With DFT-PBEsol, we obtain for Ge11 Sn1 in C222, No. 21 (-1% biaxial strain in the (010) plane) an atomic volume of 24 Å3/atom.
Calculations on YSi2 in C2/m with DFT-PBEsol yield a calculated band-gap energy of 0.0 eV. When YSi2 (phase not stated) is measured, the band gap is 0 eV (metallic, no gap).
With MACE-MPA-0 (machine-learned potential), we obtain for Ag3 Cd2 O6 P1 in C2/m, No. 12 a Voigt–Reuss–Hill shear modulus of 33.52 GPa, an isotropic Young's modulus in the Voigt–Reuss–Hill (VRH) scheme of 91.53 GPa, a ν_VRH of 0.365, a polycrystalline longitudinal elastic wave velocity vl of 4.868 km s⁻¹, a transverse wave speed cT in a polycrystalline solid of 2.243 km s⁻¹ and an elastic-constant Debye temperature TD of 311.9 K.
With DFT-HSE06, we obtain for Rb2ZnSnTe4 in I-42m (-1% uniaxial strain along [001]) a calculated Eg (direct) of 1.929 eV, a harmonic mean of the directional hole effective masses of 0.679 mₑ, a strain energy of 0.569 meV per atom and a uniaxial stress σ (positive in tension) of -0.477 GPa.
With optB88-vdW, we obtain for Hf1 S2 Se2 Zr1 in Cm, No. 8 a calculated band-gap energy of 0.6 eV.
Calculations on Cl6 Li1 Na1 Pb2 in R3, No. 146 with MS1 yield a harmonic mean of the directional hole effective masses of 1.690 mₑ.
With CHGNet 0.3.0 (machine-learned potential), we obtain for CaMn2NbO6 in P1 (remark: without LO-TO splitting) a maximum zone-center phonon frequency (no LO-TO splitting) of 634 cm⁻¹.
Calculations on Nb8Ti in I4/mmm with DFT-r2SCAN yield a density of states N(E) averaged over approximately EF ± 0.2 eV of 1.488 states/eV per atom.
With DFT-PBEsol, we obtain for Lu1 Te2 Tl1 in P6_3/mmc, No. 194 (on the lattice of CsLuTe2) a Voigt–Reuss–Hill shear modulus of 12.41 GPa, an isotropic Young's modulus in the Voigt–Reuss–Hill (VRH) scheme of 30.02 GPa, an elastic constant C11 of 41.52 GPa, an elastic constant C12 of 9.04 GPa and an elastic constant C13 of 4.73 GPa.
Calculations on La2NiZrO6 in R-3 (on the lattice of La2NiTiO6) with PBEsol+DMFT yield a calculated band-gap energy of 4.0 eV.
With DFT-PBEsol, we obtain for Ge1 Re2 Si1 in P2_1, No. 4 a lowest q = 0 optical phonon frequency ν_opt (minus sign if imaginary) of 110.6 cm⁻¹.
Calculations on Ag3 Co4 in R-3m, No. 166 (+1.5% uniaxial strain along [11-20], other dimensions held) with PBEsol+DMFT yield a max. long-lived d moment (PM state) of 1.202 μB, a largest equal-time local magnetic moment of any d shell of 1.754 μB and a quasiparticle mass enhancement of 3.325.
With optB88-vdW, we obtain for carbon dioxide in P4_2/mnm, No. 136 (remark: doubtful) a harmonic mean of the directional hole effective masses of 2.818 mₑ.
Calculations on Ge1 Pb6 Sn1 in Pmm2, No. 25 (at 1.5 GPa) with DFT-r2SCAN yield an a-axis lattice constant of 4.675 angstrom, a b of 4.696 angstrom, a length of lattice vector c of 13.48 angstrom, a crystallographic density Dx of 8.047 g/cc, an avg. NN distance rNN of 2.854 angstrom and a min. Pb–1NN distance of 2.767 angstrom.
With GW (G₀W₀@PBEsol), we obtain for Hf4 S10 Zr1 in C2/m, No. 12 (+1.5% shear strain between [010] and [001]) a calculated Eg (direct) of 1.837 eV.
Calculations on Hg1 Mg1 Se2 in P-6m2, No. 187 with PET-MAD-S 1.6 (machine-learned potential) yield a formation energy per atom of -0.7 eV/atom.
With vdW-DF2, we obtain for Ni9 Ti1 Y1 Zr1 in R3m, No. 160 (+2% biaxial strain in the (0001) plane, other dimensions held) a density of states N(E) averaged over approximately EF ± 0.4 eV of 1.147 states/eV per atom.
With DFT-PBEsol, we obtain for Cr1 Hf2 Si2 in C2/m, No. 12 a formation energy per atom of -0.7 eV/atom.
With DFT-HSE06, we obtain for Cs1 I2 K1 O6 in Pm, No. 6 (+1.5% biaxial strain in the (001) plane) a calculated Eg (direct) of 4.370 eV, a strain energy of 0.858 meV per atom and a mean biaxial stress (tension positive) of 0.658 GPa.
Calculations on As3 Ga2 In3 N2 in Cm, No. 8 with MACE-MPA-0 (machine-learned potential) yield a formation energy per atom of -0.1 eV/atom.
With r²SCAN+rVV10, we obtain for Ta6NiAl in Pm-3 an atomic volume of 17 Å3/atom.
Calculations on Al1 Ge1 Pt1 Y1 in Cmcm, No. 63 with DFT-r2SCAN yield an atomic volume of 19 Å3/atom.
With rev-vdW-DF2, we obtain for Cr1 Cu2 Se4 in C2, No. 5 a crystallographic density Dx of 5.533 g/cc and an avg. NN distance rNN of 2.308 angstrom.
With rSCAN, we obtain for gamma-ZrH in P42/mmc (-0.8% biaxial strain in the (001) plane) a density of states N(E) averaged over approximately EF ± 0.2 eV of 0.461 states/eV per atom, a strain energy of 1.140 meV per atom and a mean biaxial stress (tension positive) of -1.397 GPa.
Calculations on VAu4 in C2/m (+2% biaxial strain in the (100) plane) with MACE-MPA-0 (machine-learned potential) yield an atomic volume of 17 Å3/atom.
Calculations on calcium metatantalate in C2/m, No. 12 with DFT-PBEsol yield a CBM effective mass of 1.19 mₑ.
With PET-OMat-S (machine-learned potential), we obtain for B3 N4 Sb1 in Cm, No. 8 a formation energy per atom of -0.5 eV/atom.
Calculations on Cr3Hf2Ta3C8 in P2/m (+1.5% uniaxial strain along [001]) with HISS yield a calculated band-gap energy of 0.0 eV.
Calculations on cesium hexafluorobromate in R-3m, No. 166 with PET-MAD-S 1.6 (machine-learned potential) yield a Voigt–Reuss–Hill shear modulus of 6.39 GPa, an isotropic Young's modulus in the Voigt–Reuss–Hill (VRH) scheme of 16.81 GPa, an elastic constant C11 of 31.67 GPa, an elastic constant C12 of 10.91 GPa, an elastic constant C13 of 4.46 GPa and an elastic constant C33 of 33.01 GPa.
Calculations on Al1 In2 O6 Ti1 in R3, No. 146 with DFT-PBEsol yield an atomic volume of 11 Å3/atom.
Calculations on KSrHfNbO6 in F-43m with DFT-PBEsol yield a calculated Eg (direct) of 2.499 eV.
With r²SCAN+rVV10, we obtain for Mn1 Te4 Ti1 in C2/m, No. 12 (+0.8% biaxial strain in the (100) plane) an atomic volume of 27 Å3/atom.